Simulation summary

compound & case & method & remark & hafnium-177 hyperfine interaction tensor eigenvalue closest to zero [MHz] & ¹⁷⁷Hf principal hyperfine coupling constant (middle by magnitude) [MHz] & principal component of A(¹⁷⁷Hf) with the largest absolute value [MHz] \\
\hline
baddeleyite-type HfO$_{2}$ & pair made of a vacant O site and S on the O site ($\mathrm{Va_{O}}$–$\mathrm{S_{O}}$), charge -1, spin 1/2, on the O site with 3 Hf at a mean 2.08 Å and the O site with 3 Hf at a mean 2.08 Å, about C1 symmetry, nucleus: Hf with 5 O at 2.12 to 2.37 Å and 1 S at 2.37 Å, with the most spin & DFT-HSE06 & hardly checked against measurements for such a metal; this charge is never the stable one; the orbital term is left out, and may be large; the isotropic part lacks core polarization & -3.13 & 15.9 & 23.4 \\